{"compound": "Os₂Sc", "space_group": "P6₃/mmc, No. 194", "system": "structure optimized with r2SCAN", "method": "LAK", "Sharvin conductance per unit area through the (0001) plane [×10¹⁵ S/m²]": 0.930, "Sharvin conductance per unit area through the (101̄0) plane [×10¹⁵ S/m²]": 0.466, "Sharvin conductance per unit area through the (112̄0) plane [×10¹⁵ S/m²]": 0.475, "Sharvin conductance per unit area through the (101̄1) plane [×10¹⁵ S/m²]": 0.660}
{"compound": "Pt₃Sc₂Si₂", "space_group": "Pbam, No. 55", "system": "relaxed using the r2SCAN functional, c the shortest axis and b the longest", "method": "HSE06", "Sharvin conductance per unit area through the (111) plane [×10¹⁵ S/m²]": 0.117}
{"compound": "BiIn₂", "space_group": "P6₃/mmc, No. 194", "system": "structure optimized with r2SCAN", "method": "r²SCAN with spin–orbit coupling", "remark": "without dispersion, so weakly bound layers or chains may lie too far apart", "Sharvin conductance per unit area through the (0001) plane [×10¹⁵ S/m²]": 0.481, "Sharvin conductance per unit area through the (101̄0) plane [×10¹⁵ S/m²]": 0.445, "Sharvin conductance per unit area through the (112̄0) plane [×10¹⁵ S/m²]": 0.464, "Sharvin conductance per unit area through the (101̄1) plane [×10¹⁵ S/m²]": 0.488}
{"compound": "La3Se4", "space_group": "I-43d", "system": "r2SCAN structure", "method": "r²SCAN with spin–orbit coupling", "remark": "without dispersion, so weakly bound layers or chains may lie too far apart", "Sharvin conductance per unit area through the (001) plane [×10¹⁵ S/m²]": 0.275, "Sharvin conductance per unit area through the (110) plane [×10¹⁵ S/m²]": 0.282, "Sharvin conductance per unit area through the (111) plane [×10¹⁵ S/m²]": 0.296}
{"compound": "Cu₈BaP₄", "space_group": "I4/m, No. 87", "system": "structure optimized with r2SCAN", "method": "LAK", "Sharvin conductance per unit area through the (001) plane [×10¹⁵ S/m²]": 0.481, "Sharvin conductance per unit area through the (100) plane [×10¹⁵ S/m²]": 0.265, "Sharvin conductance per unit area through the (110) plane [×10¹⁵ S/m²]": 0.269, "Sharvin conductance per unit area through the (101) plane [×10¹⁵ S/m²]": 0.466, "Sharvin conductance per unit area through the (111) plane [×10¹⁵ S/m²]": 0.453}
{"compound": "LaRuGe3", "space_group": "I4mm", "system": "r2SCAN structure", "method": "LAK", "Sharvin conductance per unit area through the (001) plane [×10¹⁵ S/m²]": 0.506, "Sharvin conductance per unit area through the (100) plane [×10¹⁵ S/m²]": 0.346, "Sharvin conductance per unit area through the (110) plane [×10¹⁵ S/m²]": 0.335, "Sharvin conductance per unit area through the (101) plane [×10¹⁵ S/m²]": 0.386, "Sharvin conductance per unit area through the (111) plane [×10¹⁵ S/m²]": 0.361}
{"compound": "Nb₃Si", "space_group": "I4̄, No. 82", "system": "structure optimized with r2SCAN", "method": "r²SCAN", "Sharvin conductance per unit area through the (001) plane [×10¹⁵ S/m²]": 0.175, "Sharvin conductance per unit area through the (100) plane [×10¹⁵ S/m²]": 0.234, "Sharvin conductance per unit area through the (110) plane [×10¹⁵ S/m²]": 0.232, "Sharvin conductance per unit area through the (101) plane [×10¹⁵ S/m²]": 0.193, "Sharvin conductance per unit area through the (111) plane [×10¹⁵ S/m²]": 0.201}
{"compound": "alpha′-Ag3In", "space_group": "Pm-3m", "method": "HSE06", "remark": "not checked against measurements", "Sharvin conductance per unit area through the (001) plane [×10¹⁵ S/m²]": 0.784, "Sharvin conductance per unit area through the (110) plane [×10¹⁵ S/m²]": 0.839, "Sharvin conductance per unit area through the (111) plane [×10¹⁵ S/m²]": 0.826, "orientation-averaged ballistic conductance per unit area [×10¹⁵ S/m²]": 0.817}
{"compound": "Cu3Au-type Ir₃Hf", "method": "HSE06", "remark": "not checked against measurements", "Sharvin conductance per unit area through the (001) plane [×10¹⁵ S/m²]": 0.785, "Sharvin conductance per unit area through the (110) plane [×10¹⁵ S/m²]": 0.765, "Sharvin conductance per unit area through the (111) plane [×10¹⁵ S/m²]": 0.787, "orientation-averaged ballistic conductance per unit area [×10¹⁵ S/m²]": 0.780}
{"compound": "Ni₂Hf₃Si₃", "space_group": "Cmcm, No. 63", "system": "relaxed using the r2SCAN functional, a the shortest axis and c the longest", "method": "LAK", "Sharvin conductance per unit area through the (001) plane [×10¹⁵ S/m²]": 0.447, "Sharvin conductance per unit area through the (100) plane [×10¹⁵ S/m²]": 0.314, "Sharvin conductance per unit area through the (010) plane [×10¹⁵ S/m²]": 0.449, "Sharvin conductance per unit area through the (110) plane [×10¹⁵ S/m²]": 0.345, "Sharvin conductance per unit area through the (101) plane [×10¹⁵ S/m²]": 0.332, "Sharvin conductance per unit area through the (011) plane [×10¹⁵ S/m²]": 0.444}
{"compound": "SnAuCu", "space_group": "I4/mmm, No. 139", "method": "TASK", "remark": "not checked against measurements", "Sharvin conductance per unit area through the (001) plane [×10¹⁵ S/m²]": 0.540, "Sharvin conductance per unit area through the (100) plane [×10¹⁵ S/m²]": 0.769, "Sharvin conductance per unit area through the (110) plane [×10¹⁵ S/m²]": 0.735, "Sharvin conductance per unit area through the (101) plane [×10¹⁵ S/m²]": 0.769, "Sharvin conductance per unit area through the (111) plane [×10¹⁵ S/m²]": 0.737, "orientation-averaged ballistic conductance per unit area [×10¹⁵ S/m²]": 0.701}
{"compound": "ZrPd2", "space_group": "I4/mmm", "system": "r2SCAN structure", "method": "r²SCAN with spin–orbit coupling", "remark": "the lattice has imaginary phonons at 295 K in one or more functionals", "Sharvin conductance per unit area through the (001) plane [×10¹⁵ S/m²]": 0.439, "Sharvin conductance per unit area through the (100) plane [×10¹⁵ S/m²]": 0.673, "Sharvin conductance per unit area through the (110) plane [×10¹⁵ S/m²]": 0.671, "Sharvin conductance per unit area through the (101) plane [×10¹⁵ S/m²]": 0.640, "Sharvin conductance per unit area through the (111) plane [×10¹⁵ S/m²]": 0.656}